At the GLLB-SC level, Ge3Se2S4 in P-1 shows a m<sub>e</sub>* of 0.35 m₀.

At the HSE06 level, Zn<sub>2</sub>PCl in P3m1 (+3% (0001) biaxial strain) shows a calculated direct gap E<sub>g</sub>,dir of 0.522 eV.

According to PBEsol, CoMn in R-3m (+1.2% shear strain between [11-20] and [0001]) has a density of electronic states g(E) within roughly 0.2 eV on either side of the Fermi level of 1.684 states/eV per atom and an average Fermi velocity of 3.185 10⁵ m/s.

According to PBEsol, HfZrS4 in Pmmn has a heat of formation of -1.4 eV atom⁻¹.